DFT results

r²SCAN+rVV10 predicts that MnTiO4 in P2/c (remark: not the ground state) has an orientationally averaged effective hole mass (harmonic average) of 2.041 m_e and a maximum local spin moment of 2.591 μ_B.
r²SCAN+SOC gives strontium hexafluorotitanate in R-3m (remark: doubtful) an orientationally averaged effective hole mass (harmonic average) of 2.919 m_e.